DFT results

r2SCAN+rVV10 run on Be2Ge2As3P (C2, #5) finished: net magnetic moment μ = 0.00 μ_B/atom
r2SCAN run on LiTa5Ru6 (Immm, #71) finished: net magnetic moment μ = 0.00 μ_B/atom
PBEsol run on La2MgCo2 (Cmmm) finished: net magnetic moment μ = 0.00 μ_B/atom
r2SCAN run on Hf2Al (I4/mcm, #140) finished: net magnetic moment μ = 0.00 μ_B/atom
r2SCAN run on Nb5Ru (Cmmm, #65) finished: net magnetic moment μ = 0.00 μ_B/atom
r2SCAN+rVV10 run on HoInSn (Cmcm, #63) (remark: 4f moments left out) finished: net magnetic moment μ = 0.00 μ_B/atom
r2SCAN run on Ag3In2 (P-3m1, #164) finished: net magnetic moment μ = 0.00 μ_B/atom
HSEsol run on PbMg7Cd8Te8Se8 (P1, #1) finished: net magnetic moment μ = 0.00 μ_B/atom
r2SCAN+rVV10 run on Ga4GeC4 (P63mc, #186) finished: net magnetic moment μ = 0.00 μ_B/atom
r2SCAN run on Fe6Ge5 (C2/m, #12) finished: net magnetic moment μ = 1.15 μ_B/atom
r2SCAN run on MgBeGe2As4 (I-4) finished: net magnetic moment μ = 0.00 μ_B/atom
r2SCAN run on Sr3Pt2Zn3 (Cmcm, #63) finished: net magnetic moment μ = 0.00 μ_B/atom
r2SCAN+rVV10 run on In6Te7 (P21/m, #11) finished: net magnetic moment μ = 0.00 μ_B/atom
r2SCAN run on SnGeTe3 (P21/c, #14) finished: net magnetic moment μ = 0.00 μ_B/atom
r2SCAN+rVV10 run on Ba8Bi4O17 (Cm, #8) finished: net magnetic moment μ = 0.00 μ_B/atom
r2SCAN run on HfSb (P213, #198) finished: net magnetic moment μ = 0.00 μ_B/atom